DFT results

DFT (r2SCAN) predicts that Lu2Ag2CdS5 (C2/m) has a net magnetization of 0.00 μB/atom.